water-solvated [Si(C2H3O2)2(OH)2] complex, tetrahedral, singlet, ligand bound by 2 carboxyl O; ligand, in any protonation state: acetate / ωB97M-V/SMD//B3LYP-D4 with no outer waters / highest occupied molecular orbital (HOMO) energy -10.902 eV / LUMO energy level (E_LUMO, potentially a diffuse state) 0.703 eV / gas-to-solution transfer energy (continuum solvent model) -49.2 kJ mol⁻¹ / molecular dipole moment 2.50 D
aqueous species ScF4(H2O)2⁻, singlet with an octahedral ligand arrangement / ωB97M-V/SMD//B3LYP-D4 with no outer waters / highest occupied molecular orbital (HOMO) energy -11.792 eV / LUMO energy level (E_LUMO, potentially a diffuse state) 0.689 eV / gas-to-solution transfer energy (continuum solvent model) -372.6 kJ mol⁻¹ / dipole moment about the center of mass 14.09 D
aqueous [Ga(OH)2(H2O)4]⁺ ion, singlet with an octahedral ligand arrangement / ωB97M-V/SMD//B3LYP-D4 with no outer waters / highest occupied molecular orbital (HOMO) energy -10.870 eV / LUMO energy level (E_LUMO, potentially a diffuse state) 0.322 eV / gas-to-solution transfer energy (continuum solvent model) -358.5 kJ mol⁻¹ / dipole moment about the center of mass 4.54 D
[HfF6]²⁻ in aqueous solution, singlet with an octahedral ligand arrangement / ωB97M-V/SMD//B3LYP-D4 with no outer waters / highest occupied molecular orbital (HOMO) energy -11.997 eV / LUMO energy level (E_LUMO, potentially a diffuse state) 1.024 eV / gas-to-solution transfer energy (continuum solvent model) -810.1 kJ mol⁻¹ / dipole moment about the center of mass 0.01 D
water-solvated [Sb(C6H4O2)(OH)(H2O)] complex, seesaw, singlet, ligand bound by 2 phenolic O; ligand, in any protonation state: catecholate / ωB97M-V/SMD//B3LYP-D4 with no outer waters / highest occupied molecular orbital (HOMO) energy -7.922 eV / LUMO energy level (E_LUMO, potentially a diffuse state) 0.841 eV / gas-to-solution transfer energy (continuum solvent model) -108.4 kJ mol⁻¹ / molecular dipole moment 9.84 D
aqueous [B(O2)(OH)3]²⁻, tetrahedral, singlet, ligand bound by 1 O; ligand, in any protonation state: peroxide / ωB97M-V/SMD//B3LYP-D4 with no outer waters / highest occupied molecular orbital (HOMO) energy -7.695 eV / LUMO energy level (E_LUMO, potentially a diffuse state) 0.981 eV / gas-to-solution transfer energy (continuum solvent model) -1008.3 kJ mol⁻¹ / dipole moment about the center of mass 3.56 D
WO(OH)2(H2O)3²⁺ (aq), distorted octahedral, S = 0 / ωB97M-V/SMD//B3LYP-D4 with no outer waters / highest occupied molecular orbital (HOMO) energy -12.545 eV / LUMO energy level (E_LUMO, potentially a diffuse state) -0.963 eV / gas-to-solution transfer energy (continuum solvent model) -1084.6 kJ mol⁻¹ / dipole moment about the center of mass 17.21 D
Ru(C3H4N2)(H2O)5²⁺ (aq), octahedral, singlet, ligand bound by 1 ring N, protonated at ring N; ligand, in any protonation state: imidazole / ωB97M-V/SMD//B3LYP-D4 with no outer waters / highest occupied molecular orbital (HOMO) energy -8.126 eV / LUMO energy level (E_LUMO, potentially a diffuse state) 0.404 eV / gas-to-solution transfer energy (continuum solvent model) -829.9 kJ mol⁻¹ / dipole moment about the center of mass 7.03 D
aqueous [Ni(C2H4NO2)(H2O)4]⁺ ion, octahedral, triplet, ligand bound by 1 O on N and 1 carbonyl O, protonated at amide N; ligand, in any protonation state: acetohydroxamate / ωB97M-V/SMD//B3LYP-D4 with no outer waters (remark: a structure keeps a stray imaginary mode) / highest occupied molecular orbital (HOMO) energy -8.526 eV / LUMO energy level (E_LUMO, potentially a diffuse state) 0.519 eV / gas-to-solution transfer energy (continuum solvent model) -294.8 kJ mol⁻¹ / dipole moment about the center of mass 2.14 D
aqueous species WO2(C6H6O7)(OH)⁻, distorted octahedral, singlet, ligand bound by 1 alcohol O and 2 carboxyl O, protonated at carboxyl O ×2; ligand, in any protonation state: citrate / ωB97M-V/SMD//B3LYP-D4 with no outer waters / highest occupied molecular orbital (HOMO) energy -10.041 eV / LUMO energy level (E_LUMO, potentially a diffuse state) 0.829 eV / gas-to-solution transfer energy (continuum solvent model) -310.5 kJ mol⁻¹ / dipole moment about the center of mass 14.50 D
aqueous H2O2, singlet, protonated at O ×2; ligand, in any protonation state: peroxide / ωB97M-V/SMD//B3LYP-D4 with no outer waters / highest occupied molecular orbital (HOMO) energy -11.226 eV / LUMO energy level (E_LUMO, potentially a diffuse state) 1.436 eV / gas-to-solution transfer energy (continuum solvent model) -37.8 kJ mol⁻¹ / molecular dipole moment 2.77 D
aqueous [SrF(H2O)7]⁺ ion, distorted square antiprismatic, singlet / ωB97M-V/SMD//B3LYP-D4 with no outer waters / highest occupied molecular orbital (HOMO) energy -11.297 eV / LUMO energy level (E_LUMO, potentially a diffuse state) 0.314 eV / gas-to-solution transfer energy (continuum solvent model) -358.4 kJ mol⁻¹ / dipole moment about the center of mass 12.27 D
Ce(C2H3O2)(H2O)7²⁺ (aq), tricapped trigonal prismatic, doublet, ligand bound by 2 carboxyl O; ligand, in any protonation state: acetate / ωB97M-V/SMD//B3LYP-D4 with no outer waters / highest occupied molecular orbital (HOMO) energy -9.016 eV / LUMO energy level (E_LUMO, potentially a diffuse state) 0.239 eV / gas-to-solution transfer energy (continuum solvent model) -938.1 kJ mol⁻¹ / dipole moment about the center of mass 15.47 D
aqueous species TeOF3(OH)2⁻, singlet with an octahedral ligand arrangement / ωB97M-V/SMD//B3LYP-D4 with no outer waters / highest occupied molecular orbital (HOMO) energy -10.982 eV / LUMO energy level (E_LUMO, potentially a diffuse state) -0.581 eV / gas-to-solution transfer energy (continuum solvent model) -269.0 kJ mol⁻¹ / dipole moment about the center of mass 7.44 D
water-solvated [Cu(H3SiO4)(H2O)] complex, linear, singlet, ligand bound by 1 O, protonated at O ×3; ligand, in any protonation state: silicate / ωB97M-V/SMD//B3LYP-D4 with no outer waters / highest occupied molecular orbital (HOMO) energy -9.169 eV / LUMO energy level (E_LUMO, potentially a diffuse state) 0.444 eV / gas-to-solution transfer energy (continuum solvent model) -148.1 kJ mol⁻¹ / molecular dipole moment 14.31 D
[Sn(C2O4)(OH)4]²⁻ in aqueous solution, octahedral, singlet, ligand bound by 2 carboxyl O; ligand, in any protonation state: oxalate / ωB97M-V/SMD//B3LYP-D4 with no outer waters / highest occupied molecular orbital (HOMO) energy -9.891 eV / LUMO energy level (E_LUMO, potentially a diffuse state) 0.574 eV / gas-to-solution transfer energy (continuum solvent model) -807.8 kJ mol⁻¹ / dipole moment about the center of mass 10.36 D